DFT results

| crystal | system | theory | remark | ¹⁷O quadrupole coupling constant (C_Q) [MHz] |
|---|---|---|---|---|
| amorphous InGaZnO4 generated with a cooling rate of 3 K/ps | O atom (bonded to 3 Ga; 2.80 Å from the defect) at an O vacancy (charge +2; the missing O was bonded to 1 In and 2 Ga; nearest metals Ga at 2.2 Å, In at 2.5 Å, Ga at 2.7 Å, Ga at 3.2 Å and In at 3.7 Å) | HSE06 on r2SCAN geometries | such values missed their lab check; a learned potential made the glass; includes a lasting rearrangement of the glass | 4.40 |